{"compound": "Li4C2SO5", "space_group": "C2, #5", "method": "PBE", "remark": "doubtful: it includes the strain energy of another functional's geometry", "E_mix (ref. Li2CO3 and Li2CS3, both C2/c) [meV per atom]": 32.17}